Calculated properties

Bi4Se2S (R-3m) was studied in HSE06 with spin-orbit coupling, where its topological gap (HSE06) equals 0.00 eV.